First-principles data

compound, symmetry, case, method, remark, result
CaCoGa4, P21/m, -, r²SCAN+rVV10, -, DOS near EF (about ±0.4 eV) 0.497 states/eV per atom
CsY₂TlSe₄, P-6m2, -, SevenNet-l3i5 (machine-learned potential), -, K0 36 GPa
VO, P4/nmm, "(100) surface, 4.2 Å film", DFT (PBEsol), -, DOS near EF (about ±0.2 eV) 0.947 states/eV per atom
PbFCl-type CeOCl, P4/nmm, -, DFT (PBEsol), doubtful, DOS near EF (about ±0.2 eV) 3.236 states/eV per atom
AgRh₃Pt₅, Fmm2, -, PET-OMAD-S (machine-learned potential), -, formation energy 0.0 eV per atom
BaIr₂Sn₂, Cmme, "Rh at the Ir position (4-fold site), 1 of 12 replaced", DFT (r2SCAN), -, a-axis lattice constant 6.507 Å; b 6.521 Å; lattice parameter c 10.97 Å; average distance from the dopant site to its 4 nearest neighbors 2.671 Å; relative change in volume per atom 0.064 %
BaFe₂Al₉, P6/mmm, "Mn at the Fe position, Mn doping level: 16.7%", PBEsol+DMFT, -, largest long-lived d-shell local moment in the paramagnetic state 1.151 Bohr magnetons; instantaneous d-shell moment (maximum over sites) 2.101 Bohr magnetons
CsRhSe2, P-3m1, "(11-20) surface, 5.8 Å film", r²SCAN+D3(BJ)-ATM, -, surface energy γ 0.6 J m⁻²